Simulation summary

DFT (r2SCAN) predicts that RuWTa14 (Cmmm, #65) has an optical reflectivity R at 450 nm of 51 %, an optical reflectivity R at 550 nm of 51 %, an optical reflectivity R at 633 nm of 55 % and an optical reflectivity R at 650 nm of 56 %.